Formula, Symmetry, Functional, Result
Mg₂W₃O₈, #198, Boltzmann equation in r2SCAN, "wave-like tunneling fraction of the lattice thermal conductivity at room temperature from the Boltzmann transport equation with r2SCAN 4.00 %; ratio of maximum to minimum directional lattice thermal conductivity at room temperature from the Boltzmann transport equation with the r2SCAN functional 1.00; smallest eigenvalue of the κ_L tensor at room temperature (r2SCAN-BTE) 8.35 W m⁻¹ K⁻¹; ⟨Γ/ω⟩ (phonon BTE, r2SCAN, 300 K) 1.20 %; r2SCAN direction-averaged lattice thermal conductivity κ_L at room temperature 8.3 W m⁻¹ K⁻¹"
MnGeO₄, #13, Boltzmann equation in r2SCAN, "wave-like tunneling fraction of the lattice thermal conductivity at room temperature from the Boltzmann transport equation with r2SCAN 1.12 %; ⟨Γ/ω⟩ (phonon BTE, r2SCAN, 300 K) 0.80 %"
AgTa₃O₈, #72, Boltzmann equation in r2SCAN, "wave-like tunneling fraction of the lattice thermal conductivity at room temperature from the Boltzmann transport equation with r2SCAN 25.20 %; ratio of maximum to minimum directional lattice thermal conductivity at room temperature from the Boltzmann transport equation with the r2SCAN functional 1.40; smallest eigenvalue of the κ_L tensor at room temperature (r2SCAN-BTE) 2.64 W m⁻¹ K⁻¹; ⟨Γ/ω⟩ (phonon BTE, r2SCAN, 300 K) 3.25 %; r2SCAN direction-averaged lattice thermal conductivity κ_L at room temperature 3.1 W m⁻¹ K⁻¹"
BaBe₈As₂P₄, #119, Boltzmann equation in r2SCAN+rVV10, wave-like tunneling fraction of the lattice thermal conductivity at room temperature from the Boltzmann transport equation with r2SCAN 4.66 %; mean relative phonon linewidth at room temperature (dispersion-corrected r2SCAN) 1.3 %
Cu₂BeSnTe₄, #82, Boltzmann equation in r2SCAN+rVV10, "wave-like tunneling fraction of the lattice thermal conductivity at room temperature from the Boltzmann transport equation with r2SCAN 0.57 %; ratio of maximum to minimum directional lattice thermal conductivity at room temperature from the Boltzmann transport equation with the r2SCAN functional 1.17; smallest eigenvalue of the κ_L tensor at room temperature (r2SCAN-BTE) 8.39 W m⁻¹ K⁻¹; ⟨Γ/ω⟩ (phonon BTE, r2SCAN, 300 K) 1.01 %; direction-averaged lattice contribution to the thermal conductivity at room temperature from Boltzmann transport theory at the r2SCAN level 9.36 W m⁻¹ K⁻¹"